Simulation summary

formula & symmetry & functional & result \\
\hline
Ti4VSn3 & I4/mmm & PBEsol+SOC & net magnetic moment 0.03 μB per atom \\
CdSn2Te3 & I4/mmm & PBEsol & volume 29.6 Å³ per atom \\
BaLaFeRuO$_6$ & I$\bar{4}$ & r2SCAN & density 6.988 g/cm³; mean distance to the nearest neighbour 2.119 Å; lattice constant a 5.598 Å; lattice constant c 8.025 Å; mean distance from the Fe site to its 6 nearest neighbours 2.020 Å \\
ZrTe5 & Cmcm & r²SCAN+D3(BJ) & longest distance from Zr to its first shell of neighbours 2.998 Å \\